Formula & Symmetry & Case & Functional & Result & lab value \\
\hline
Pt2AgGa2 & P-3m1 & - & LDA (VWN) & density of states within about 0.2 eV of the Fermi level 0.342 states/eV per atom & - \\
WMoRuCu & Pmm2 & - & HSE06 & density of states within about 0.2 eV of the Fermi level 0.551 states/eV per atom; mean Fermi velocity 5.140 10⁵ m/s; shear modulus (Hill average) 80.80 GPa; Young's modulus (Hill average) 221.1 GPa; Poisson's ratio (Hill average) 0.368; longitudinal speed of sound in a polycrystal 5.431 km/s & - \\
MoAs2 & C2/m & +3% uniaxial strain along [001] & r2SCAN+D3(BJ) & density of states within about 0.2 eV of the Fermi level 0.254 states/eV per atom; energy relative to the unstrained cell 10.56 meV/atom; uniaxial stress, positive in tension 6.958 GPa & - \\
HfZrAuZn & P4mm & - & optB88-vdW & density of states within about 0.2 eV of the Fermi level 0.891 states/eV per atom; mean Fermi velocity 2.583 10⁵ m/s & - \\
B1 titanium carbide & - & under uniaxial strain of +0.75% in the [001] direction & LDA & density of states within about 0.2 eV of the Fermi level 0.145 states/eV per atom; energy relative to the unstrained cell 0.893 meV/atom; uniaxial stress, positive in tension 3.914 GPa & - \\
SrCuSi3 & I4mm & - & r²SCAN & density of states within about 0.2 eV of the Fermi level 0.181 states/eV per atom; Drude plasma energy (mean over directions) 5.354 eV; Drude plasma energy (in the basal plane) 6.350 eV; Drude plasma energy (along c) 2.311 eV; resistivity times mean free path, ρλ (mean over directions) 19.52 10⁻¹⁶ Ω m²; resistivity times mean free path, ρλ (in the basal plane) 14.43 10⁻¹⁶ Ω m² & - \\
1T-tantalum ditelluride & No. 164 & - & r²SCAN & density of states within about 0.2 eV of the Fermi level 0.580 states/eV per atom; mean Fermi velocity 5.151 10⁵ m/s & - \\
LaNi2Ge2 & No. 139 & - & r2SCAN+SOC & density of states within about 0.2 eV of the Fermi level 0.789 states/eV per atom & - \\
CsCl-type ruthenium monosilicide & No. 221 & under uniaxial strain of -2.4% in the [111] direction & TASK & density of states within about 0.2 eV of the Fermi level 0.073 states/eV per atom & - \\
ScPt2Ni & No. 123 & - & SCAN & density of states within about 0.2 eV of the Fermi level 0.441 states/eV per atom; mean Fermi velocity 3.919 10⁵ m/s; spin polarisation near the Fermi level -65.72 %; largest spin moment on one atom 0.638 μB & - \\
TiFeO3 & No. 38 & - & PBEsol & density of states within about 0.2 eV of the Fermi level 0.330 states/eV per atom; spin polarisation near the Fermi level -96.72 %; shear modulus (Hill average) 48.80 GPa; Young's modulus (Hill average) 133.6 GPa; largest spin moment on one atom 3.338 μB; Poisson's ratio (Hill average) 0.369 & TiFeO3 (R-3): ordered moment 4 μB (for Fe, approximate, neutron diffraction) \\
BaCdTe2 & I-4m2 & on the lattice of BaCuTe2 & PBEsol & density of states within about 0.2 eV of the Fermi level 0.173 states/eV per atom; mean Fermi velocity 5.353 10⁵ m/s; Drude plasma energy (mean over directions) 2.268 eV; Drude plasma energy (in the basal plane) 2.072 eV; Drude plasma energy (along c) 2.615 eV; resistivity times mean free path, ρλ (mean over directions) 55.01 10⁻¹⁶ Ω m² & - \\
SnGe & No. 129 & - & optB88-vdW & density of states within about 0.2 eV of the Fermi level 0.508 states/eV per atom; mean Fermi velocity 10.42 10⁵ m/s & - \\
Hf3TiN3 & No. 160 & - & HSEsol & density of states within about 0.2 eV of the Fermi level 0.544 states/eV per atom & - \\
Mo3Rh2Pt & No. 123 & - & HSE06 & density of states within about 0.2 eV of the Fermi level 0.410 states/eV per atom; shear modulus (Hill average) 169.3 GPa; Young's modulus (Hill average) 429.2 GPa; elastic constant C11 636.9 GPa; elastic constant C12 75.41 GPa; elastic constant C13 209.9 GPa & - \\
Zr2SSe2Te & No. 8 & under uniaxial strain of -1% in the [010] direction & HSE06+D3(BJ) & density of states within about 0.2 eV of the Fermi level 0.053 states/eV per atom; energy relative to the unstrained cell 0.865 meV/atom; uniaxial stress, positive in tension -1.071 GPa & - \\